{"compound": "otherwise H-saturated Si(111)", "system": "reaction SbH3(g) → SbH2* + H* (dissociative adsorption) at two neighbouring top atoms (bare Si and bare Si), 1.15 nm² cell", "method": "HSE06-D3(BJ)//r2SCAN+rVV10", "remark": "not checked against measurements", "adsorption energy before reaction (negative if bound) [eV]": -1.01, "reaction energy (from the separated reactants to the product) [eV]": -3.09}
{"compound": "amorphous SiO2 surface bearing 4.1 OH per square nanometer", "system": "etch step (*O)SiF3 + HBr(g) → *OH + SiBrF3(g) (HBr breaking the last Si-O back bond; once the site has reacted with 2 HF), at the Si that starts bonded to F at 1.56, F at 1.57, F at 1.57 and O at 1.60 Å, whose 1.60 Å bond breaks, 1.45 nm² cell", "method": "HSE06-D3(BJ)//r2SCAN+rVV10 with a ωB97M-V cluster correction", "remark": "not checked against measurements; one patch of a glass that a learned potential made; one site of one small amorphous model; the surface is metastable, as it has a lower form", "adsorption energy before reaction (negative if bound) [eV]": -0.40, "reaction energy (from the separated reactants to the separated products) [eV]": 0.60, "reaction energy (from the separated reactants to the adsorbed products, before desorption) [eV]": 0.15}